Computed values

Task: estimate the DD-PBE0 on HSE06 geometries result for the V_Si-F_C associate in 4H-SiC [P63mc, No. 186] (4H polytype, charge 0, spin 1/2, on the hexagonal site of C and the quasi-cubic site of Si, about C1 symmetry, nucleus: C with 3 Si at 1.78 to 1.80 Å, 3.34 Å from the atom with the most spin).
Answer: isotropic ¹³C hyperfine coupling constant 41.5 MHz, axial component b of the carbon-13 hyperfine tensor (A∥ = a + 2b) 17.6 MHz and spin density integrated over the atom's Voronoi cell 0.192 electrons